At the r2SCAN+rVV10 shifted to the HSE06 gap level, CrTeI in P3m1, no. 156 shows a RI at 589 nm (polarization ⊥ c) of 3.84 and a n$_c$(589 nm) of 3.01.